According to DFT-HSE06, amorphous indium zinc oxide (1:5 In:Zn) with one O replaced by Cl (n-type limit (E_F at the CBM), ½Cl2 and ½O2 reservoirs, O site with pre-defect bonds Zn–O 1.96, 1.98, 2.00 Å and In–O 2.23 Å) (remark: a learned potential made the glass; not checked against measurements; one site in one model; includes a lasting rearrangement of the glass) has a defect formation energy, q = -1 of 4.64 eV.
According to PBE0-D3(BJ)//ωB97X-D3(BJ), gaseous SnFCl (name: chlorofluorotin) (remark: not checked against measurements) has a vertical IP of 10.52 eV, an AIE of 10.32 eV, a VEA of 1.19 eV, an electron affinity (adiabatic) of 1.38 eV and a vertical detachment energy of the anion of 1.52 eV.
According to ωB97M-V/SMD//B3LYP-D4, the first intermediate in the aqueous oxidation of the Ge-Si bond of GeH(SiH3)2-SiH3 (a cluster model of SiGe) by HO2⁻ (3 further explicit waters, etchant at 1 mol/L, multistep oxidation; at this point: with the bond whole) has a Wiberg bond index of the Ge–Si bond to the leaving group of 0.63, an intrinsic atomic orbital partial charge on the central germanium atom of -0.28 e and an IAO charge q(Si) of the leaving atom of 0.74 e.
At the r2SCAN+rVV10 level, a shorted capacitor of polar (Pca21) Hf0.5Zr0.5O2 (001) between Mo(110) electrodes (8 cation planes thick, ordered alloy, bcc Mo strained to fit the film, abrupt single-domain model, polarization counted from cubic fluorite, planes counted from the interface that the polarization points away from) (remark: not checked against measurements) shows a layer-resolved density of states at E_F for cation layer 7 of 0.0085 per eV per cation and a layer-resolved density of states at E_F for cation layer 8 of 0.17 per eV per cation.
At the r2SCAN+rVV10 level, HfCl4 adsorbed on a full inhibitor layer of benzotriazole (bound by benzotriazole + NH2* → C6H4N3* + NH3; 3.4 per nm²), less one molecule per cell, on amorphous Si3N4 surface with 4.3 NH2 nm⁻² and 4.3 NH nm⁻² (surface cell area 1.16 nm²) (remark: not checked against measurements; one patch of a glass that a learned potential made; the slab has a lower form) shows a molecular adsorption energy, E(surface + molecule) − E(surface) − E(molecule) of -1.30 eV.
According to ωB97M-V/C-PCM//B3LYP-D4, the aqueous cleavage of the Si-N bond of Si(NH2)2F-NHSiH3 (a cluster model of silicon nitride) by water (helped by H2PO4⁻) (3 further explicit waters, etchant at 1 mol/L, associative path) (remark: this method missed its lab check) has a relative Gibbs energy of the pre-reactive complex (25 °C, separated reactants as zero) of 17.1 kJ mol⁻¹, a relative Gibbs energy of TS1 (Si-O formation, 25 °C, separated reactants taken as zero) of 39.3 kJ mol⁻¹, a Gibbs free energy of the first intermediate (adduct) relative to the separated reactants at 25 °C of 25.8 kJ mol⁻¹, a Gibbs free energy of the second intermediate (adduct) relative to the separated reactants at 25 °C of 24.7 kJ mol⁻¹, a G(INT3, adduct) − G(separated reactants) at 25 °C of -24.2 kJ mol⁻¹ and a G(TS4) − G(separated reactants) for H transfer at 25 °C of -12.0 kJ mol⁻¹.
At the rev-vdW-DF2 level, C2H4 adsorbed on Si/Ti-terminated Ti5Si3(0001) (remark: the program warned about an electronic state) shows an adsorption zero-point energy difference, adsorbed minus free state of 0 eV, a net charge of the adsorbed species by Bader analysis of -0.90 e, a ΔΦ_ads at an area of 1.44 nm² per adsorbate of -0.07 eV and a highest harmonic wavenumber of the adsorbate of 3072 cm-1.
At the rev-vdW-DF2//r2SCAN+rVV10 level, the reaction MoO2Cl2 → MoO2Cl2* (between the inhibitors) at a full inhibitor layer of pyridine (bound by pyridine → C5H4N* + H*; 3.8 per nm²) on bare C54-TiSi2(001) (1.57 nm² cell) (remark: not checked against measurements; a lower path may exist; the slab has a lower form; the top may be a constrained point on the way into the layer) shows an E_TS relative to the separated reactants of -0.84 eV.